crystal & case & theory & remark & maximum guest harmonic frequency in the rigid-sheet approximation [1/cm] & 2nd highest harmonic vibrational frequency of the guest (sheet fixed) [1/cm] & harmonic wavenumber ν̃ of the 3rd highest guest mode (rigid sheet) [1/cm] \\
\hline
single Br atom interacting with a perfect free-standing graphene monolayer & at the point of landing & r2SCAN+rVV10 & within the noise & 67 & 24 & 19 \\